InGaAl2Sb3As (space group Cm) / PET-OMAD-S (machine-learned potential) / E_form: -0.1 eV/atom
BeNa₂SnS₄ (space group #82) / GGA-PBEsol / E_form: -0.9 eV/atom